HSE06 hybrid DFT predicts that BaReO3N (P2_1/c, monoclinic) has a calculated minimum direct energy gap of 5.04 eV, a calculated E_g (with SOC) of 4.97 eV and a mass per unit volume of 5.85 g/cm3. HSE06 hybrid DFT gives Zn2Hf3Ta2O13 (P1, triclinic) (non-spin-polarized) an E_form of -2.89 eV per atom. r2SCAN+rVV10 predicts that Ag2Ga3Cl13 (Cm, monoclinic) has a magnetic moment of 0.00 μ_B/atom. DD-RSH-CAM with spin-orbit coupling predicts that defect chalcopyrite ZnAl2Se4 has a calculated DD-RSH-CAM E_g(min. direct) − E_g(fundamental) of 0.00 eV. r2SCAN+rVV10 predicts that ThP2O7 (R-3) has an E_form of -2.96 eV per atom. r2SCAN+rVV10 gives NaCa2SnH (P4/mmm, tetragonal) a mass per unit volume of 3.29 g/cm3, a ΔE vs. competing phases of 42 meV per atom, a cohesive energy per atom of 2.86 eV per atom and a Fermi-level density of states of 0.12 per eV per atom. GGA-PBEsol predicts that CuBS2 (C222, orthorhombic) has a magnetic moment of 0.00 μ_B/atom. r2SCAN+U predicts that Li4Fe3O8 (C2, monoclinic) has a magnetic moment of 0.00 μ_B/atom. r2SCAN+U gives FeTiO3 (Immm) an E_form of -2.48 eV per atom. Experiment gives FeTiO3 (ilmenite, R-3) a formation enthalpy of -1231.9 kJ/mol (298 K, internally consistent dataset, optimised value). r2SCAN fit to orders, Monte Carlo gives MnCrTe2I (Pnma, orthorhombic) (transition: Curie) a T_C (energy-mapping method) of 291 K. r2SCAN meta-GGA gives Li2SiAs2 (Fdd2, orthorhombic) a V/N of 19.4 Å³ per atom. HSEsol predicts that Bi2SnTe4 (R-3m) has an E_form of -0.26 eV per atom. Experimentally, Bi2SnTe4 (R-3m) has a formation enthalpy of -170.5 kJ/mol, or -0.2524 eV/atom (298 K, EMF). GGA-PBE predicts that Heusler LuPd2In (Fm-3m) has a magnetic moment of 0.00 μ_B/atom. evGW0 predicts that wurtzite AlP (P6_3mc, hexagonal) has a calculated bandgap energy of 3.14 eV. Experiment gives AlP (phase not stated) a band gap of 2.45 eV (approximate). r2SCAN+U predicts that Ra3Fe4CrO12 (C2, monoclinic) has a magnetic moment of 0.00 μ_B/atom. r2SCAN meta-GGA predicts that Tm6In2B (Fm-3m, cubic) (remark: 4f moments left out) has a magnetic moment of 0.00 μ_B/atom. r2SCAN+U+rVV10 gives TlTiCl3 (C2/c, monoclinic) a V/N of 25.4 Å³ per atom. r2SCAN meta-GGA predicts that HfPtBe (P63/mmc) has a V/N of 15.3 Å³ per atom. r2SCAN+U predicts that MnBrCl (Pmn21) has a V/N of 24.9 Å³ per atom. r2SCAN meta-GGA predicts that monoclinic Na2ZrCl6 has an E_form of -2.13 eV per atom. In the lab, Na2ZrCl6 (P-3m1) shows a formation enthalpy of -1835 kJ/mol (298 K). r2SCAN meta-GGA gives NaEr(PO4)F (C2/m, monoclinic) a mass per unit volume of 5.39 g/cm3 and a ΔE vs. competing phases of 4 meV per atom. GGA-PBE gives La2MgO2Se2 (P4_2/nmc, tetragonal) a magnetic moment of 0.00 μ_B/atom. evGW0 from PBE gives NaCu3TiS4 (P-43m, cubic) a smallest direct gap from eigenvalue self-consistent GW0 of 3.10 eV. r2SCAN+U gives KMoCl3 (C2/c) a magnetic moment of 0.00 μ_B/atom.